DFT results

We ran PBEsol+D3 on the (11-20) surface of GaAl2As3 (space group P3m1) (8.0 Å film) and found that its ionization potential is 5.17 eV.
When the MoRuGe (11-20) surface (space group P-6m2) (slab thickness = 4.2 Å) is calculated with r2SCAN, the mean distance to the nearest neighbour is 2.539 Å, the distance between the film's outermost nuclei is 2.681 Å and the shortest distance between two atoms is 2.510 Å.
We ran r2SCAN on the BaMgGa3 (100) surface (space group I-4m2) (slab thickness = 13.5 Å) and found that its surface energy is 0.82 J/m².
When Hf3Ti5Zn2 (space group Amm2) is calculated with PET-MAD-S 1.6 (machine-learned potential), the bulk modulus is 97 GPa.
We ran r2SCAN on the (110) surface of Rb2OsF6 (space group Fm-3m) (12.2 Å film) and found that its mean distance to the nearest neighbour is 2.167 Å, its distance between the film's outermost nuclei is 11.69 Å and its shortest distance between two atoms is 1.930 Å.
We ran WC on the (100) surface of Y2Zn2Al (space group P4/mbm) (10.4 Å film) (remark: doubtful: it includes the strain energy of another functional's geometry) and found that its surface energy is 1.53 J/m².
When CaMg5Ag2 (space group Immm) is calculated with rMS-RPBEl (remark: doubtful: it includes the strain energy of another functional's geometry), the energy of formation is -0.16 eV per atom.
When W at the Ta position (WTa) in K3ScTa2O9 (space group P-3m1) (doped with 25% tungsten) is calculated with LDA, the density of states within about 0.4 eV of the Fermi level is 0.459 states/eV per atom.
When Cu4Zn2SnPbS8 (space group Pm) is calculated with PBEsol, the energy of formation is -0.42 eV per atom.
When the SrSnO3 (110) surface (space group Cmcm) (slab thickness = 12.2 Å) is calculated with HISS (remark: doubtful: it includes the strain energy of another functional's geometry), the surface energy is 1.18 J/m².
When the (11-20) surface of SrAl2H2 (space group P-3m1) (6.8 Å film) is calculated with vdW-DF2, the density of states within about 0.2 eV of the Fermi level is 0.502 states/eV per atom.
When the (110) surface of MnCo4Ga5 (space group P4/mmm) (5.9 Å film) is calculated with LDA (remark: doubtful), the spin polarisation near the Fermi level is -4.16 %.
When Sc at the Sr position (ScSr) (4-fold site) in Sr9CaSi6 (space group C2/m) (1-in-18 replacement) is calculated with r2SCAN, the lattice constant a is 11.17 Å, the lattice constant b is 15.99 Å, the lattice constant c is 7.893 Å, the mean distance from the doped site to its 4 nearest neighbours is 3.038 Å and the change in volume per atom is -2.288 %.
We ran LDA (VWN) on Pt8Cu (space group I4/mmm) and found that its density of states within about 0.4 eV of the Fermi level is 1.303 states/eV per atom.
We ran PBEsol on the Cu5Al2 (0001) surface (space group R-3m) (slab thickness = 14.3 Å) and found that its density of states within about 0.2 eV of the Fermi level is 0.370 states/eV per atom.
We ran HSE06 on the CaPdAlSi2 (100) surface (space group I-4m2) (slab thickness = 8.1 Å) and found that its theoretical band gap is 0.00 eV.
When Bi substituting for Sn in SrMgAlSn2 (space group I-4m2) (1 in 10) is calculated with r²SCAN+SOC (remark: doubtful: it includes the strain energy of another functional's geometry), the substitution energy is -0.04 eV.
We ran PBEsol on Pb substituting for Ga (site 2 of 3) in Sc3ZnGa2 (space group P-3m1) (1 in 12) and found that its substitution energy is 0.72 eV.
When the (010) surface of suredaite (PbSnS3) (slab thickness = 7.8 Å) is calculated with PBEsol, the ionization potential is 6.06 eV.
We ran PBEsol on the Fe5Ga (100) surface (space group Cmmm) (slab thickness = 7.8 Å) and found that its theoretical band gap is 0.00 eV.
When P at the Se position (PSe) in MgZn5S5Se (space group P3m1) (1-in-4 replacement) is calculated with LDA (remark: doubtful: it includes the strain energy of another functional's geometry), the substitution energy is 1.70 eV.
We ran r²SCAN+SOC on the (11-20) surface of Zn2InSb2 (space group P-3m1) (8.6 Å film) (remark: doubtful: it includes the strain energy of another functional's geometry) and found that its surface energy is 0.44 J/m².
We ran LDA on PbSn2SSe2 (space group I4/mmm) (remark: doubtful: it includes the strain energy of another functional's geometry) and found that its energy of formation is -0.55 eV per atom.
When the Ga3Al2P4Sb (010) surface (space group Cm) (slab thickness = 5.9 Å) is calculated with PBEsol, the electron affinity is 5.09 eV.